Calculated properties

compound  space group  theory  mean atomic volume [Å3/atom]
Ir3Sn2Ge  P-62m  r2SCAN  19.0
AgAlP2S6  P-31c  r2SCAN+rVV10  20.3
Co5CdIn10  Pm  r2SCAN  20.3
WRu3  P-6m2  r2SCAN  14.1